Computed values

At the DFT-PBEsol level, a (001) film of MgIn8 (about 10 Å thick, with Ga for the outermost In) (remark: doubtful) shows an E_vac − E_F of 4.04 eV.